CsLiHgF6 (P-31c, #163) / PET-MAD-S 1.6 (machine-learned potential) / polycrystalline shear modulus in the Voigt-Reuss-Hill approximation 8.28 GPa / E_VRH 22.47 GPa / Γ-point frequency of the computational cell's topmost phonon branch 481.7 1/cm / relative energy E_rel (reference: P312 ordering) -0.314 meV/atom / Poisson's ratio from the Hill-averaged bulk and shear moduli 0.356 / longitudinal sound speed in the polycrystalline material 2.869 km/s
Nb2ZrTaW4Si4 (Amm2, #38) / PET-MAD-S 1.6 (machine-learned potential) / polycrystalline shear modulus in the Voigt-Reuss-Hill approximation 121.0 GPa / E_VRH 303.9 GPa / Poisson's ratio from the Hill-averaged bulk and shear moduli 0.256 / longitudinal sound speed in the polycrystalline material 5.599 km/s / isotropic aggregate VS 3.208 km/s / Debye temperature ΘD from the average sound velocity 426.8 K
LuTaS4 (P2/m, #10), on the lattice of ScTaS4 / rVV10 / polycrystalline shear modulus in the Voigt-Reuss-Hill approximation 28.38 GPa / E_VRH 71.19 GPa / Poisson's ratio from the Hill-averaged bulk and shear moduli 0.254
Cd2SiTe4 (I-42m, #121), on the lattice of Hg2SiTe4 / MACE-MPA-0 (machine-learned potential) / polycrystalline shear modulus in the Voigt-Reuss-Hill approximation 10.62 GPa / E_VRH 27.10 GPa / elastic constant C11 29.97 GPa / elastic constant C12 10.66 GPa / elastic constant C13 17.74 GPa / elastic constant C33 30.71 GPa
K2CuAgHf2Se6 (Amm2) / SevenNet-0 (machine-learned potential) / polycrystalline shear modulus in the Voigt-Reuss-Hill approximation 12.86 GPa / E_VRH 33.47 GPa / Poisson's ratio from the Hill-averaged bulk and shear moduli 0.301 / longitudinal sound speed in the polycrystalline material 2.767 km/s / isotropic aggregate VS 1.477 km/s / Debye temperature ΘD from the average sound velocity 167.2 K
NiAgCu5 (R3m) / EAM (force field) / polycrystalline shear modulus in the Voigt-Reuss-Hill approximation 30.43 GPa / E_VRH 84.25 GPa / elastic constant C11 163.7 GPa / elastic constant C12 94.80 GPa / elastic constant C13 87.94 GPa / elastic constant C33 234.5 GPa
HfZr5N6 (P-62m, #189), on the lattice of HfZr5O6 / SevenNet-0 (machine-learned potential) / polycrystalline shear modulus in the Voigt-Reuss-Hill approximation 61.52 GPa / E_VRH 167.8 GPa / elastic constant C11 250.4 GPa / elastic constant C12 165.5 GPa / elastic constant C13 157.3 GPa / elastic constant C33 437.8 GPa
Hg2Be4SeTe5 (P3m1, #156) / DFT-PBEsol / polycrystalline shear modulus in the Voigt-Reuss-Hill approximation 22.96 GPa / E_VRH 60.11 GPa / elastic constant C11 80.22 GPa / elastic constant C12 31.87 GPa / elastic constant C13 34.70 GPa / elastic constant C33 117.1 GPa
BaPb3S4 (Cmmm) / DFT (r2SCAN) / polycrystalline shear modulus in the Voigt-Reuss-Hill approximation 28.25 GPa / E_VRH 72.20 GPa / Poisson's ratio from the Hill-averaged bulk and shear moduli 0.278 / longitudinal sound speed in the polycrystalline material 3.751 km/s / isotropic aggregate VS 2.081 km/s
Cu2SiTe4 (I-42m) / MACE-MPA-0 (machine-learned potential) / polycrystalline shear modulus in the Voigt-Reuss-Hill approximation 8.50 GPa / E_VRH 22.91 GPa / elastic constant C11 31.05 GPa / elastic constant C12 22.05 GPa / elastic constant C13 21.26 GPa / elastic constant C33 34.57 GPa
Ni2InSn3 (P42/mcm, #132) / PET-OMat-S (machine-learned potential) / polycrystalline shear modulus in the Voigt-Reuss-Hill approximation 26.41 GPa / E_VRH 71.14 GPa / Γ-point frequency of the computational cell's topmost phonon branch 180.4 1/cm / relative energy E_rel (reference: Pn-3m ordering) 6.002 meV/atom / Poisson's ratio from the Hill-averaged bulk and shear moduli 0.347 / longitudinal sound speed in the polycrystalline material 3.757 km/s
IrCu11 (P-62m, #189) / SevenNet-l3i5 (machine-learned potential) / polycrystalline shear modulus in the Voigt-Reuss-Hill approximation 43.03 GPa / E_VRH 118.8 GPa / elastic constant C11 233.1 GPa / elastic constant C12 164.1 GPa / elastic constant C13 112.0 GPa / elastic constant C33 255.9 GPa
Ca2CdAuZn4 (Pm, #6) / PET-MAD-S 1.6 (machine-learned potential) / polycrystalline shear modulus in the Voigt-Reuss-Hill approximation 24.26 GPa / E_VRH 63.94 GPa / Poisson's ratio from the Hill-averaged bulk and shear moduli 0.318 / longitudinal sound speed in the polycrystalline material 3.670 km/s / isotropic aggregate VS 1.895 km/s / Debye temperature ΘD from the average sound velocity 232.7 K
Zn2Hg2SeTe3 (P3m1, #156) / Stillinger-Weber (force field) / polycrystalline shear modulus in the Voigt-Reuss-Hill approximation 17.92 GPa / E_VRH 47.92 GPa / elastic constant C11 75.97 GPa / elastic constant C12 38.19 GPa / elastic constant C13 34.37 GPa / elastic constant C33 75.28 GPa
Sc3Ag2Hg (P4/mmm, #123) / PET-OMat-S (machine-learned potential) / polycrystalline shear modulus in the Voigt-Reuss-Hill approximation 30.07 GPa / E_VRH 79.80 GPa / elastic constant C11 101.5 GPa / elastic constant C12 64.91 GPa / elastic constant C13 64.89 GPa / elastic constant C33 98.73 GPa
Mg5RhCu (P4/mmm, #123), on the lattice of Mg5RhAg / PET-OMAD-S (machine-learned potential) / polycrystalline shear modulus in the Voigt-Reuss-Hill approximation 23.13 GPa / E_VRH 59.78 GPa / elastic constant C11 87.75 GPa / elastic constant C12 19.51 GPa / elastic constant C13 40.89 GPa / elastic constant C33 55.86 GPa